compound; system; functional; remark; quadrupole coupling C_Q of ¹⁷O [MHz]; field-gradient asymmetry η
a-InGaZnO₄ (cooling rate 3 K/ps); O atom (bonded to 1 In and 3 Zn at 2.00 to 2.18 Å), quenched, defect-free, sample ID 5; DFT-r2SCAN; "such values missed their lab check; a learned potential made the glass"; 2.56; 0.51